cubic quadruple perovskite LaMn7O12, u: 10.0, double counting: following, kelvin: 600 | PBEsol+DMFT at 600 K with U = 10 eV, paramagnetic | DMFT spectral gap in the paramagnetic state 0.0 eV | largest PM-state long-lived site magnetic moment along one axis calculated with DMFT 4.0 μB | maximum instantaneous local moment along a single axis (DMFT) 4.05 μB